Simulation summary

zinc blende ZnO with Si on 4.17% of the cation sites and compensating vacancies on 4.17% of the cation sites (stress-free, one quasi-random Zn44Si2O48 cell) was studied in LDA (remark: not checked against measurements), where its energy relative to the wurtzite phase equals 15.1 meV per formula unit.
Yttrium incorporated on the copper sublattice in θ-copper dialuminide (space group I4/mcm) was studied in RPBE (remark: not checked against measurements), where its defect relaxation volume equals 28.9 Å^3, its slope of the defect formation energy versus biaxial strain in the (001) plane (tensile positive) equals -122 meV/%, its minimum ∂E_form/∂ε over orientations, uniaxial tension along [100] with lateral relaxation equals -52 meV/% and its highest slope of formation energy vs. tensile strain among defect orientations, uniaxial stress along [100] equals -26 meV/%.
An O atom (bonded to 1 Ga and 2 Zn at 1.81 to 1.96 Å) in amorphous ternary oxide containing gallium and zinc in a mole ratio of 1 to 1 (quenched sample no. 3, free of defects) was studied in r²SCAN with semicore states (remark: such values missed their lab check; a learned potential made the glass), where its nuclear quadrupole coupling constant C_Q of ¹⁷O equals 4.99 MHz.
Within r²SCAN, a free-standing 1.04 nm diameter [110] nanowire of TaC (space group Fm-3m) (24 atoms per repeat, as Ta12C12, in a competing spin state with moments of up to 0.11 μB that sum to 0.19 μB) is found to have an E − E(nonmagnetic) per 24-atom cell of 0.00 eV.
A defect pair of an oxygen vacancy and nitrogen incorporated on the oxygen sublattice in β-gallium oxide (4-fold Ga-coordinated O site (mean distance 2.01 Å) and 4-fold Ga-coordinated O site (mean distance 2.01 Å), total magnetic moment 1 μB for q = +2 and 0 μB for q = +1, metastable configuration for q = +2) was studied in r²SCAN (remark: the host also self-traps holes; such energies were too low in their lab check), where its vertical absorption energy for exciting a valence band electron to the defect at charge +2 equals 1.71 eV.
Within GGA-PBEsol, the Mn_2 cluster on α-cristobalite SiO2(101) (2.4 OSiMe3/nm², 2.4 OH/nm²) (non-reacted adsorption configuration) (remark: the same calculation in r2SCAN+rVV10 missed its lab check; may include a change of the surface itself; an atom lies within the surface; rests on an intact structure that is metastable against reacting with the surface) is found to have a heaped or upright minus flat-lying energy difference of -0.09 eV.
Within r²SCAN with half a core hole, an O atom (neighbours Ga at 1.82 Å (which has 4 O), Ga at 1.91 Å (4 O), Ga at 2.06 Å (6 O); 2.67 Å from the defect) at an O vacancy (charge 0; the missing O was bonded to 3 Ga; nearest metals Ga at 1.6 Å, Ga at 1.6 Å, Ga at 2.3 Å, Ga at 3.3 Å and Ga at 3.7 Å) in amorphous ternary oxide containing gallium and zinc in a mole ratio of 5 to 1 (remark: such values missed their lab check; a learned potential made the glass) is found to have an E_onset(with defect) − E_onset(without defect) for the same atom's O K-edge absorption of -0.25 eV and a change in oxygen K-edge X-ray absorption centroid energy from that of the same atom without the defect of -0.10 eV.
A surface Ti atom (bonded to 5 N, and to P of the adsorbate; 0.1 Å below the adsorbate-free surface's top heavy atom) beside reacted PCl3 (split into Cl2P (on Ti) and Cl (on Ti)) on clean (100)-oriented TiN surface (at a coverage of 0.86/nm²) was studied in r²SCAN ΔSCF on r²SCAN+rVV10 geometries (remark: its lab check passed, but had no case like this; its calibration, in a metal, may not carry over; other products may be lower), where its Ti 2p3/2 core-level binding energy relative to E_F (calibrated against one experimental peak) equals 454.78 eV.
Within r²SCAN molecular dynamics, the recoil ejection of Cl from the surface of initially bare cubic TaN(100), then modified (added Cl: 10.4 per nm²) (Cl recoil perpendicular to and away from the surface, outermost site, 1 Cl–Ta surface bond, cell area 0.77 nm², 0 K) (remark: not checked against measurements; may be off, as the trajectory didn't conserve energy well; the fragment may still share charge with the slab where its flight was stopped; r2SCAN probably overstates the slab's magnetism) is found to have a threshold recoil energy E_th of 5.11 eV and a ratio of the threshold recoil energy T_th to the fixed-atom removal energy E_rem of 1.07.
Within r²SCAN, zb-Al0.75Sc0.25N:Ca,Zr with Ca on 8.33% and Zr on 8.33% of cation sites (σ = 0, single SQS configuration, Al28Sc12Zr4Ca4N48) (remark: not checked against measurements) is found to have an a-axis lattice parameter of 4.618 angstrom.
a shorted capacitor of polar (Pca21) ZrO2 (001) between Mo(110) electrodes (8 cation planes thick, bcc Mo strained to fit the film, abrupt single-domain model, polarization counted from cubic fluorite, with 1/2 O removed for each outermost cation at its top interface, polarized away from the top interface) was studied in RPBE on r²SCAN+rVV10 geometries (remark: the same calculation in HSE06 missed its lab check), where its conduction-band offset from the electrode Fermi level (P away from the interface) equals 1.17 eV, its electron Schottky barrier height with polarization pointing toward the interface equals 1.23 eV, its E_F − E_V at the interface that the polarisation points away from equals 2.78 eV and its p-type SBH (polarization into the interface) equals 2.72 eV.
the gas-phase dissociative ionization e⁻ + Co(CO)2(NO)(thf) → Co(CO)(NO)(thf)⁺ + CO + 2 e⁻ (thf: tetrahydrofuran) was studied in r²SCAN-D4//ωB97X-D3(BJ) (remark: not checked against measurements), where its thermochemical reaction threshold ΔE(0 K) equals 8.32 eV.
Vacancy-mediated migration of niobium in titanium trialuminide (TiAl3) (space group I4/mmm) (starting from Nb_Al + V_Al, lowest-energy pair with Nb moved to the Ti site) was studied in optB86b-vdW on r²SCAN geometries (remark: not checked against measurements; the host rearranges differently round the pair and the lone vacancy), where its impurity–vacancy binding energy (positive if attractive) equals 0.48 eV.
The bound F–vacancy pair, with the vacancy on the Ti site, in pentatitanium trisilicide (Ti5Si3) (space group P6_3/mcm) (most stable inequivalent Ti site, 5 Ti neighbours around F, including the vacancy formation energy, F supplied by HF with H2 as by-product, Ti removed to elemental Ti) was studied in r²SCAN (remark: not checked against measurements; a site further from the vacancy may bind it more), where its E_sol (no ZPE) equals 1.55 eV and its dissolution energy including zero-point vibrational energy equals 1.48 eV.
Within rev-vdW-DF2, O diffusion along the coincidence interface of Cu(111) with two sheets of graphene (matched at 12:13 surface cells, rotated by 16.1°, graphene strained by -1.5% and -1.5%) (remark: the same calculation in r2SCAN missed its lab check; an idealized interface) is found to have a relative energy of substitutional O, referenced to the most stable O state there of 0.86 eV and a relative stability of the O interstitial (energy above the lowest-energy O state there) of 0.00 eV.
The reaction Si-Si + CH3OH → Si-OCH3 + H-Si of one molecule with one Si-Si bond in amorphous hydrogenated silicon carbide (a-SiC:H) containing 42 at.% hydrogen (Si40C44H60 model) (at one representative 2.47 Å bond, attacked Si coordinated to 3 C and 1 Si, leaving Si coordinated to 3 C and 1 Si at 101°, 110° and 119° to that bond) was studied in PBE0-D3(BJ) on r²SCAN+rVV10 geometries (remark: the same calculation in r2SCAN+rVV10 missed its lab check on reaction energies; the glass is a bond-switching model), where its energy change on reaction, starting from the free gas and the gas-free glass (negative when favoured) equals 0.33 eV.